DFT results

Compound & Symmetry & Theory & Theoretical bandgap [eV] \\
\hline
rhombohedral perovskite cesium germanium bromide & - & HSE06 & 1.37 \\
YSe2 & P21/c & HSE06 & 0.54 \\